| Formula | Symmetry | Case | Functional | Result |
|---|---|---|---|---|
| rock-salt cadmium monosulfide | - | +4.5% strain along [001], no Poisson relaxation | PBEsol | elastic strain energy 14.80 meV per atom; longitudinal stress in uniaxial tension (+) or compression (−) 4.858 GPa |
| orthorhombic SnInF5 | Immm | (001)-plane biaxial strain: +1.5%, cell clamped out of plane | SevenNet-0 (machine-learned potential) | elastic strain energy 3.280 meV per atom; average of the two in-plane principal stresses (tension taken as positive) 1.595 GPa |
| tetragonal barium metaantimonate (BaSb2O6) | P4/mmm | (001) in-plane biaxial strain of +2% | PET-OMAD-S (machine-learned potential) | elastic strain energy 10.33 meV per atom; average of the two in-plane principal stresses (tension taken as positive) 5.564 GPa |
| tetragonal Ga3PAs2 | I-4m2 | (001) in-plane biaxial strain of +2.4% | GFN1-xTB (tight binding) | elastic strain energy 7.179 meV per atom; average of the two in-plane principal stresses (tension taken as positive) 1.983 GPa |
| rhombohedral ordered CaS0.5Se0.5 | R-3m | (0001) in-plane biaxial strain of -0.75% | PBEsol | elastic strain energy 0.995 meV per atom; average of the two in-plane principal stresses (tension taken as positive) -0.814 GPa |
| orthorhombic ordered Ga0.25Al0.75N | Amm2 | +2% strain along [100], no Poisson relaxation | r²SCAN | elastic strain energy 5.183 meV per atom; longitudinal stress in uniaxial tension (+) or compression (−) 7.952 GPa |
| rhombohedral ordered PbSnSe0.5Te1.5 | R3m | (0001) in-plane biaxial strain of +1% | rev-vdW-DF2 | elastic strain energy 1.203 meV per atom; average of the two in-plane principal stresses (tension taken as positive) 0.614 GPa |
| orthorhombic AuCs2As | Cmcm | (001) in-plane biaxial strain of +0.75% | PBEsol | elastic strain energy 0.443 meV per atom; average of the two in-plane principal stresses (tension taken as positive) 0.266 GPa |